Simulation summary

Task: estimate the HSE06 on r2SCAN+rVV10 geometries result for polar orthorhombic (Pca21) ZrO2 with Ge on 6.25% of the cation sites (clamped to the polar phase's (111) plane at -2% biaxial strain, in its own lowest orientation, one quasi-random Zr30Ge2O64 cell) (remark: not checked against measurements).
Answer: calculated E_gap (counting any defect levels) 5.45 eV

Q: What does HSE give for wz-Al0.67Sc0.33N:Mg,Ti with 2.08% Mg and 2.08% Ti as percentages of all cation sites (fully relaxed Al30Sc16TiMgN48 supercell, one special quasi-random structure) (remark: this method missed its lab check)?
A: The calculated E_gap (counting any defect levels) is 4.33 eV.

Task: estimate the r²SCAN result for monoclinic Hf0.5Zr0.5O2, space group P21/c, doped with antimony (6.25% of cation sites) and containing 1.56% compensating oxygen vacancies (fully relaxed Hf15Zr15Sb2O63 supercell, one special quasi-random structure) (remark: not checked against measurements).
Answer: calculated E_gap (counting any defect levels) 2.44 eV

Task: estimate the GGA-PBEsol result for lanthanum-doped zinc blende Ga0.75Sc0.25N, 8.33 at.% on the cation sublattice (fully relaxed Ga32Sc12La4N48 supercell, one special quasi-random structure) (remark: the same calculation in HSE06 missed its lab check).
Answer: calculated E_gap (counting any defect levels) 1.71 eV

Q: What does HSE06 on r2SCAN+rVV10 geometries give for nickel-doped Hf0.5Zr0.5O2 in the polar Pca2_1 phase, Ni on 6.25% of cation sites with compensating V_O on 3.12% of O sites (stress-free, one Hf15Zr15Ni2O62 SQS, homogeneous ferroelectric reversal, oxygen shifting across the cation planes via the Pbcm phase)?
A: The calculated E_gap (at the transition state) is 4.13 eV.

Task: estimate the HSE result for Y,Ce-codoped polar orthorhombic (Pca2_1) HfO2 with Y on 12.5% and Ce on 6.25% of the cation sites and compensating vacancies on 3.12% of the O sites (fully relaxed Hf26Y4Ce2O62 supercell, one special quasi-random structure) (remark: not checked against measurements; the polar phase is strongly distorted).
Answer: calculated E_gap (counting any defect levels) 3.66 eV

Q: What does DD-PBE0 on r2SCAN+rVV10 geometries give for anatase-phase TiO2 in which 1 In and 1 Ta replace Ti atoms in a cell of 8 formula units (most stable of the configurations tested, unstressed P-42m structure) (remark: not checked against measurements; its symmetry isn't settled)?
A: The calculated E_gap is 3.55 eV.

Q: What does r2SCAN+rVV10 give for non-polar orthorhombic (Pbcn) HfO2 with Sn on 6.25% of the cation sites and uncompensated vacancies on 1.56% of the O sites (stress-free, one quasi-random Hf30Sn2O63 cell) (remark: not checked against measurements)?
A: The calculated E_gap (counting any defect levels) is 3.56 eV.

Task: estimate the HSE06 on r2SCAN+rVV10 geometries result for polar orthorhombic (Pca21) ZrO2 with La on 6.25% of the cation sites, Ti on 3.12% of the cation sites and compensating vacancies on 1.56% of the O sites (stress-free, one quasi-random Zr29La2TiO63 cell, uniform polarization reversal with oxygen crossing the cation planes, through Pbcm).
Answer: calculated E_gap (at the transition state) 4.55 eV

Task: estimate the DFT-LDA result for antipolar orthorhombic (Pbca) ZrO2 with Y on 3.12% of the cation sites, Sc on 3.12% of the cation sites and compensating vacancies on 1.56% of the O sites (stress-free, one quasi-random Zr30YScO63 cell) (remark: not checked against measurements).
Answer: calculated E_gap (counting any defect levels) 3.44 eV

Task: estimate the r2SCAN+rVV10 result for Y- and Ta-codoped o-HfO2 (Pca2₁), Y at 6.25% and Ta at 6.25% of the cation sublattice ((001) film, biaxial strain ε = 0%, one quasi-random cation arrangement in a Hf28Y2Ta2O64 cell) (remark: not checked against measurements).
Answer: calculated E_gap (counting any defect levels) 4.24 eV

Q: What does HSE give for wurtzite Al0.75Sc0.25N with Zn on 4.17% of the cation sites and O on 4.17% of the anion sites (stress-free, one quasi-random Al34Sc12Zn2N46O2 cell) (remark: this method missed its lab check)?
A: The calculated E_gap (counting any defect levels) is 4.52 eV.

Task: estimate the HSE06 on r2SCAN+rVV10 geometries result for zinc blende GaN with Mg on 16.7% of the cation sites and Si on 16.7% of the cation sites (stress-free, one quasi-random Ga32Mg8Si8N48 cell) (remark: this method missed its lab check).
Answer: calculated E_gap (counting any defect levels) 3.28 eV

Q: What does HSE06 on r2SCAN+rVV10 geometries give for wurtzite Al0.67Sc0.33N with In on 8.33% of the cation sites (stress-free, one quasi-random Al28Sc16In4N48 cell) (remark: this method missed its lab check)?
A: The calculated E_gap (counting any defect levels) is 4.31 eV.

Task: estimate the HSE06 on r2SCAN+rVV10 geometries result for O-deficient, N-doped tetragonal Hf0.5Zr0.5O2 (P42/nmc) with 9.38% N on anion sites and 4.69% compensating vacancies on O sites (fully relaxed Hf16Zr16O55N6 supercell, one special quasi-random structure) (remark: not checked against measurements).
Answer: calculated E_gap (counting any defect levels) 4.89 eV

Task: estimate the optB88-vdW//rev-vdW-DF2 result for TiF4 (titanium tetrafluoride) (space group Pnma, orthorhombic) (remark: has imaginary modes; on a k-mesh that can miss the band edges).
Answer: calculated E_gap 4.29 eV

Q: What does r2SCAN+rVV10 give for ZrO2 in the monoclinic P21/c phase with cation-site fractions of 6.25% Gd and 3.12% Ce and a compensating O-site vacancy fraction of 1.56% (fully relaxed Zr29Gd2CeO63 supercell, one special quasi-random structure) (remark: not checked against measurements; 4f levels left out)?
A: The calculated E_gap (counting any defect levels) is 2.15 eV.

Task: estimate the HSE06 on r2SCAN+rVV10 geometries result for wurtzite AlN with zirconium substituted on 6.25% of cation sites and a compensating cation-vacancy concentration of 2.08% of cation sites (stress-free, single Al44Zr3N48 special quasirandom structure, lowest-barrier path found without constraints for polarization reversal in 48 formula units).
Answer: calculated E_gap (at the transition state) 3.48 eV

Task: estimate the GGA-PBEsol result for Al0.75Sc0.25N with 12.5% cation-site Zr doping compensated by 4.17% cation-site vacancies in the layered-hexagonal (h-BN-type) phase, layers held planar (fully relaxed Al28Sc12Zr6N48 supercell, one special quasi-random structure) (remark: the same calculation in HSE06 missed its lab check).
Answer: calculated E_gap (counting any defect levels) 1.59 eV

Q: What does HSE give for Ge-doped tetragonal Hf0.5Zr0.5O2 (P42/nmc) with 3.12% of the cation sites substituted (fully relaxed Zr16Hf15GeO64 supercell, one special quasi-random structure) (remark: not checked against measurements)?
A: The calculated E_gap (counting any defect levels) is 5.96 eV.

Q: What does HSE06 on r2SCAN+rVV10 geometries give for Ti-site-substituted CaTiO3 in the perovskite structure (5 Sn per 8 f.u.) (single stress-free SQS cell, P1) (remark: not checked against measurements)?
A: The calculated E_gap is 4.78 eV.

Task: estimate the HSE06 on r2SCAN+rVV10 geometries result for wurtzite-structure AlN with 4.17% of its cation sites occupied by B (fully relaxed Al46B2N48 supercell, one special quasi-random structure) (remark: this method missed its lab check).
Answer: calculated E_gap (counting any defect levels) 5.66 eV

Task: estimate the GGA-PBEsol result for yttrium-doped Hf0.5Zr0.5O2, antipolar orthorhombic phase (Pbca), 6.25% of cation sites doped, 1.56% of oxygen sites vacant as compensation (epitaxially strained to the (111) plane of the polar phase at +1% biaxial strain, in its own lowest-energy orientation, single Hf15Zr15Y2O63 SQS) (remark: not checked against measurements).
Answer: calculated E_gap (counting any defect levels) 3.58 eV

Task: estimate the rev-vdW-DF2 with spin-orbit coupling result for a stack of WS2, MoS2 and WS2 (bottom to top) in AbA CaC AcA stacking (sites lettered from the bottom, anions in capitals, strained to a common lattice) (remark: not checked against measurements).
Answer: calculated E_gap 1.08 eV

Q: What does r2SCAN+rVV10 give for aluminum-doped Hf0.5Zr0.5O2 in the polar Pca2_1 phase, Al on 6.25% of cation sites with compensating V_O on 1.56% of O sites ((111) film, biaxial strain ε = +2%, one quasi-random cation arrangement in a Hf15Zr15Al2O63 cell) (remark: not checked against measurements)?
A: The calculated E_gap (counting any defect levels) is 3.98 eV.

Q: What does DD-PBE0 on r2SCAN+rVV10 geometries give for a rutile TiO2 supercell (8 formula units) with 1 Al substituting for Ti and 1 F for O (lowest-energy configuration found, (001) film under +2% biaxial strain, space group Cm) (remark: not checked against measurements)?
A: The calculated E_gap is 3.53 eV.

Task: estimate the HSE06 on r2SCAN+rVV10 geometries result for P21/c-phase HfO2 with an uncompensated oxygen-vacancy concentration of 1.56% of oxygen sites (sharing the in-plane lattice of the polar phase's (001) film at -2% biaxial strain, in the orientation where its own energy is lowest, Hf32O63 computational cell) (remark: not checked against measurements).
Answer: calculated E_gap (counting any defect levels) 2.68 eV

Task: estimate the rev-vdW-DF2 with spin-orbit coupling result for a stack of α-In2Se3 (fourfold side down), α-In2Se3 (fourfold side up) and α-In2Se3 (fourfold side down) (bottom to top) in AbBcA CbAaC BcCaB stacking (atomic planes listed from the bottom, A/B/C for anions and a/b/c for cations) (remark: not checked against measurements).
Answer: calculated E_gap 0.32 eV

Task: estimate the GGA-PBEsol result for titanium-doped HfO2, monoclinic P21/c polymorph, 12.5% cation-site doping (epitaxially strained to the (001) plane of the polar phase at 0% biaxial strain, in its own lowest-energy orientation, single Hf28Ti4O64 SQS) (remark: not checked against measurements).
Answer: calculated E_gap (counting any defect levels) 3.02 eV

Q: What does HSE give for m-phase HfO2 (P21/c) containing lanthanum at 12.5% and tantalum at 12.5% of all cations (fully relaxed Hf24La4Ta4O64 supercell, one special quasi-random structure) (remark: not checked against measurements)?
A: The calculated E_gap (counting any defect levels) is 5.01 eV.

Task: estimate the GGA-PBEsol result for antipolar orthorhombic (Pbca) Hf0.5Zr0.5O2 with Ca on 3.12% of the cation sites and compensating vacancies on 1.56% of the O sites (clamped to the polar phase's (111) plane at +1% biaxial strain, in its own lowest orientation, one quasi-random Zr16Hf15CaO63 cell) (remark: not checked against measurements).
Answer: calculated E_gap (counting any defect levels) 3.79 eV

Task: estimate the DD-PBE0 on r2SCAN+rVV10 geometries result for perovskite SrTiO3 with 3 Ba for Sr in 4 formula units (lowest arrangement found, (001) film at +2% biaxial strain, space group Pmm2) (remark: not checked against measurements; for one orientation of the dopants).
Answer: calculated E_gap 3.84 eV